First-principles data

Task: estimate the r2SCAN+rVV10 result for the reaction O-H* + HfCl4 → O-HfCl3* + HCl at a full inhibitor layer of 1,2,4-triazole (bound by triazole + OH* → C2H2N3* + H2O; 4.2 per nm²), less one molecule per cell, on non-crystalline HfO2 with 6.7 surface OH groups per square nanometer (simulation cell cross-section 1.19 nm²) (remark: not checked against measurements; an unconfirmed saddle; one patch of a glass that a learned potential made).
Answer: transition-state energy (relative to the separated reactants) -0.20 eV, activation barrier (from the adsorbed state) 1.21 eV and shift of the transition-state energy by the inhibitor (inhibited less uninhibited surface, each at its best site) 1.45 eV